Computed values

Calculations on the (11-3) surface of ZrTi2O6 (P1) with r2SCAN yield a γ_surf of 1.21 J/m².

Calculations on Cu3K3P2 (#166) with r2SCAN+rVV10 yield a ρ_calc of 3.40 g/cm³, an energy relative to competing phases of -40 meV per atom and a crystal binding energy relative to isolated atoms of 3.18 eV/atom.

With r2SCAN, we obtain for Mg2ScO3 (Immm) a ρ_calc of 3.89 g/cm³, an energy relative to competing phases of 222 meV per atom, a crystal binding energy relative to isolated atoms of 5.53 eV/atom and a N(E_F) of 0.18 per eV per atom.

Calculations on RhYSi (#62) with r2SCAN yield a weighted surface energy of the Wulff shape of 1.43 J/m², a Wulff area ratio A_{hkl}/A_total for the dominant form of 37 %, an equilibrium crystal shape (ECS) flatness of 1.06, an elongation of the equilibrium crystal shape of 1.21, a sphericity of the Wulff shape of 0.93 and an energy of formation of a 5 nm nanocrystal of -0.904 eV/atom.

With r2SCAN+rVV10, without spin-orbit coupling, at 300 K, we obtain for LiGeSbSe3 (#14) a DOS effective mass of electrons m_de of 0.53 m0 and a hole density-of-states effective mass of 0.65 m0.

With r2SCAN, we obtain for ZrZnCs2Se4 (#70) an E_form of the lowest-energy stoichiometric antisite pair of 1.22 eV.

Calculations on SnPd6Sb (#123) with r2SCAN yield a V/N of 16.1 Å³/atom.

Calculations on InAsSe3 (Cmc21) with r2SCAN yield a r2SCAN electronic dielectric constant of 11.92.

Calculations on Sn3CoAg8Te4S8 (#42) with r2SCANh yield a V/N of 26.3 Å³/atom.

With r2SCAN, we obtain for HfTiRe (P4/nmm) (remark: the magnetic order is undecided) a net magnetic moment μ of 0.39 μ_B/atom.

Calculations on SnZrO4 (#65) with G₀W₀@r2SCAN yield a theoretical E_g,dir − E_g (G0W0, no excitonic effects) of 0.00 eV.

With r2SCAN+U, we obtain for CaMg30TiO32 (P4/mmm) a bulk elastic modulus of 164 GPa.

Calculations on MoV3O6 (#155) with r2SCAN (remark: the magnetic order is undecided) yield a maximum local moment m_max of 1.51 μB and a μ_0M_s of 0.45 T.

With r2SCAN, we obtain for β-bismuth tetratitanate (1 1 0) an IP of 6.38 eV.

With r2SCAN, we obtain for CuEu2H6 (#225) a ρ_calc of 6.55 g/cm³, an energy relative to competing phases of 71 meV per atom, a crystal binding energy relative to isolated atoms of 2.90 eV/atom and a N(E_F) of 0.39 per eV per atom.

Calculations on Ba3Rh(CN)3 (P63/m) with HSE06 yield a theoretical smallest direct gap of 1.58 eV and a theoretical band gap with SOC of 0.98 eV.